DFT results

Task: estimate the DFT-r2SCAN result for Hf2V3Mo (R-3m).
Answer: real permittivity ε′ at 633 nm 6.9 and imaginary dielectric function ε2(633 nm) 36

Q: What does DFT-r2SCAN give for HfTiN (C2/m)?
A: The real permittivity ε′ at 633 nm is 2.6 and the imaginary dielectric function ε2(633 nm) is 15.

Q: What does DFT-r2SCAN give for orthorhombic Ag4SrGe2 (Cmmm)?
A: The real permittivity ε′ at 633 nm is -5.7 and the imaginary dielectric function ε2(633 nm) is 10.

Q: What does DFT-r2SCAN give for ZnGa14Sn (P4/mmm)?
A: The real permittivity ε′ at 633 nm is -60 and the imaginary dielectric function ε2(633 nm) is 20.

Q: What does DFT-r2SCAN give for cubic GaCr3C (Pm-3m)?
A: The real permittivity ε′ at 633 nm is 9.3 and the imaginary dielectric function ε2(633 nm) is 21.

Task: estimate the DFT-r2SCAN result for monoclinic Ga7Zn5 (C2/m).
Answer: real permittivity ε′ at 633 nm -53 and imaginary dielectric function ε2(633 nm) 24

Task: estimate the DFT-r2SCAN result for tetragonal In2MgLa (P4/mmm).
Answer: real permittivity ε′ at 633 nm -15 and imaginary dielectric function ε2(633 nm) 22

Q: What does DFT-r2SCAN give for orthorhombic CuNiNb (Immm)?
A: The real permittivity ε′ at 633 nm is 6.5 and the imaginary dielectric function ε2(633 nm) is 23.

Task: estimate the DFT-r2SCAN result for HfAu6Al (C2/m).
Answer: real permittivity ε′ at 633 nm -9.3 and imaginary dielectric function ε2(633 nm) 26

Task: estimate the DFT-r2SCAN result for trigonal Cu2ScKP2 (P-3m1).
Answer: real permittivity ε′ at 633 nm 15 and imaginary dielectric function ε2(633 nm) 18

Q: What does r2SCAN+rVV10 give for hexagonal PtBaSb (P-6m2)?
A: The real permittivity ε′ at 633 nm is -3.4 and the imaginary dielectric function ε2(633 nm) is 8.0.

Task: estimate the DFT-r2SCAN result for ZrCuSn (P63/mmc).
Answer: real permittivity ε′ at 633 nm 4.9 and imaginary dielectric function ε2(633 nm) 18

Q: What does DFT-r2SCAN give for Ca2Mg3Pt2Sn (Cm)?
A: The real permittivity ε′ at 633 nm is -5.6 and the imaginary dielectric function ε2(633 nm) is 11.

Q: What does DFT-r2SCAN give for orthorhombic In4RhNiBa2 (Amm2)?
A: The real permittivity ε′ at 633 nm is -3.1 and the imaginary dielectric function ε2(633 nm) is 12.

Q: What does DFT-r2SCAN give for monoclinic Au2Ag2Ge (C2/m)?
A: The real permittivity ε′ at 633 nm is -14 and the imaginary dielectric function ε2(633 nm) is 23.

Q: What does DFT-r2SCAN give for tetragonal Sn4PtPd3Ca2 (P-4m2)?
A: The real permittivity ε′ at 633 nm is -11 and the imaginary dielectric function ε2(633 nm) is 9.7.

Task: estimate the r2SCAN+rVV10 result for monoclinic GaLa4AsSe2 (P2/m).
Answer: real permittivity ε′ at 633 nm 3.0 and imaginary dielectric function ε2(633 nm) 5.9

Q: What does DFT-r2SCAN give for Zn3In4 (P6/mmm)?
A: The real permittivity ε′ at 633 nm is -42 and the imaginary dielectric function ε2(633 nm) is 24.

Task: estimate the DFT-r2SCAN result for orthorhombic Mo5V6Nb (Cmmm).
Answer: real permittivity ε′ at 633 nm -0.53 and imaginary dielectric function ε2(633 nm) 29

Q: What does DFT-r2SCAN give for monoclinic InNiBa (C2/m)?
A: The real permittivity ε′ at 633 nm is -3.2 and the imaginary dielectric function ε2(633 nm) is 12.

Q: What does DFT-r2SCAN give for cubic Bi2Pd6P (Fm-3m)?
A: The real permittivity ε′ at 633 nm is -3.0 and the imaginary dielectric function ε2(633 nm) is 24.

Q: What does r2SCAN+rVV10 give for C12H2AgCl2N4 (P2/c)?
A: The real permittivity ε′ at 633 nm is 2.9 and the imaginary dielectric function ε2(633 nm) is 0.56.

Task: estimate the DFT-r2SCAN result for orthorhombic In2Au3Ba8 (Cmmm).
Answer: real permittivity ε′ at 633 nm -1.6 and imaginary dielectric function ε2(633 nm) 5.8

Q: What does DFT-r2SCAN give for LaRuPdSi2 (I-4m2)?
A: The real permittivity ε′ at 633 nm is -2.2 and the imaginary dielectric function ε2(633 nm) is 20.